{"compound": "SrTl3", "space_group": "Pm-3m", "system": "(111) surface, 11.3 Å film", "method": "HSE", "calculated band gap [eV]": 0.0}
{"compound": "Ga8PAs7", "space_group": "R3, #146", "system": "Ge substitutional on Ga (site 2 of 4), 1 of 16 replaced", "method": "r²SCAN", "substitution energy [eV]": 1.1}
{"compound": "ScCuSe2", "space_group": "P3m1, #156", "system": "(11-20) surface plane, 3.9-Å-thick slab", "method": "HISS", "calculated band gap [eV]": 2.8}
{"compound": "La2Ir4Ge3Si", "space_group": "C222, #21", "system": "Al substitutional on Ge (4-fold site), 1 of 9 replaced", "method": "r²SCAN", "density of states within about 0.4 eV of the Fermi level [states/eV per atom]": 0.508}
{"compound": "KNa2P", "space_group": "Pmmn, #59", "system": "neutral P self-interstitial, supercell of 32 atoms", "method": "HSE", "calculated widest gap near the Fermi level [eV]": 0.689, "calculated gap between filled and empty levels [eV]": 0.689, "net spin moment of the cell [μB]": 1, "largest spin moment on one atom [μB]": 0.207}
{"compound": "NiSeO3", "space_group": "Pnma, #62", "system": "neutral O vacancy defect (3-fold site), supercell of 40 atoms", "method": "HSE12", "remark": "not the ground state", "calculated widest gap near the Fermi level [eV]": 3.009, "calculated gap between filled and empty levels [eV]": 3.009, "net spin moment of the cell [μB]": 16, "largest spin moment on one atom [μB]": 1.798}
{"compound": "TaW", "space_group": "P-1, #2", "system": "Zr substitutional on Ta (site 3 of 4), 1 of 16 replaced", "method": "r²SCAN", "lattice constant a [Å]": 5.368, "lattice constant b [Å]": 5.610, "lattice constant c [Å]": 9.534, "mean distance from the doped site to its 14 nearest neighbours [Å]": 3.020, "change in volume per atom [%]": 0.614}
{"compound": "Ga2Al2NP3", "space_group": "Cm, #8", "system": "(010) surface plane, 7.3-Å-thick slab", "method": "WC", "ionization potential [eV]": 5.6}
{"compound": "Bi2Pd", "space_group": "Fm-3m, #225", "system": "Mg substitutional on Bi, 1 of 16 replaced", "method": "HSE", "density of states within about 0.4 eV of the Fermi level [states/eV per atom]": 0.353}
{"compound": "BaAgGaGe2", "space_group": "I-4m2, #119", "system": "(100) surface plane, 9.2-Å-thick slab", "method": "optB86b-vdW", "remark": "doubtful: it includes the strain energy of another functional's geometry", "surface energy [J/m2]": 0.8}
{"compound": "MgCd3Hg4Te8", "space_group": "Pmm2, #25", "system": "neutral F interstitial defect, 32-atom supercell, elemental reference states", "method": "GGA-PBEsol", "formation energy [eV]": -1.7}
{"compound": "TaWSe4", "space_group": "P-6m2, #187", "system": "Sb substitutional on W, 1 of 4 replaced", "method": "LDA", "remark": "doubtful: it includes the strain energy of another functional's geometry", "substitution energy [eV]": 3.8}
{"compound": "Al2PSb", "space_group": "I-42d", "system": "Se substituting for Sb, 1 in 10", "method": "mBJ", "calculated widest gap near the Fermi level [eV]": 1.793, "calculated gap between filled and empty levels [eV]": 0.000}
{"compound": "MgTi5N6", "space_group": "C2/m, #12", "system": "(010) surface plane, 8.9-Å-thick slab", "method": "r²SCAN", "mean distance to the nearest neighbour [Å]": 2.038, "distance between the film's outermost nuclei [Å]": 7.471, "shortest distance between two atoms [Å]": 1.974}
{"compound": "NaLi3C4N4", "space_group": "Pm, #6", "method": "DD-r²SCANH", "calculated band gap [eV]": 10.7}
{"compound": "KAgSe", "space_group": "P4/nmm, #129", "method": "HSE", "calculated widest gap near the Fermi level [eV]": 1.419, "calculated gap between filled and empty levels [eV]": 1.419}
{"compound": "GaSF", "system": "neutral S vacancy defect in a sheet, supercell of 48 atoms", "method": "HSE", "height between the outermost atoms [Å]": 2.767, "mean outward shift of the defect site's first shell of neighbours [Å]": -0.229, "largest shift of a host atom [Å]": 0.279}
{"compound": "Ti3Fe2Cu", "space_group": "P4/mmm, #123", "method": "MS2", "density of states within about 0.4 eV of the Fermi level [states/eV per atom]": 0.622}
{"compound": "Pd4Pt2CoAl2", "space_group": "Cm, #8", "method": "r²SCAN", "remark": "doubtful: the run may have ended in a false, metastable or unconverged electronic or spin state", "lattice constant a [Å]": 10.57, "lattice constant b [Å]": 4.019, "lattice constant c [Å]": 8.025, "β of the conventional cell [°]": 131.1}
{"compound": "Sc3Sb2Te", "space_group": "P63/mmc", "system": "neutral Te interstitial, 48-atom cell", "method": "r²SCAN", "largest shift of a host atom [Å]": 0.500}
{"compound": "TcPtO4", "space_group": "P21/c, #14", "method": "vdW-DF3-opt1", "density of states within about 0.4 eV of the Fermi level [states/eV per atom]": 0.527}
{"compound": "Sn5GeSi4", "space_group": "Cm", "system": "neutral Ge-on-Si antisite (next to 4 Sn), 30-atom cell, from the pure elements", "method": "HSE", "remark": "doubtful: it includes the strain energy of another functional's geometry", "formation energy [eV]": -0.2}
{"compound": "TaO2F", "space_group": "Imma", "system": "neutral Ta vacancy, 32-atom cell", "method": "MS-B86bl", "net spin moment of the cell [μB]": 3, "largest spin moment on one atom [μB]": 0.804}
{"compound": "Nb2Pt9Au", "space_group": "P4/mmm, #123", "system": "neutral Au on the Nb site, 24-atom supercell, elemental reference states", "method": "PET-MAD-S 1.6 (machine-learned potential)", "formation energy [eV]": 2.8}